DFT results

Calculations on O/Ru(0001) after exposure to 3 L of O$_{2}$ at 300 K with the mean of r2SCAN and BEEF-vdW yield an adsorption energy of the last O atoms added of -2.26 eV and an average adsorption energy per O atom of -2.71 eV.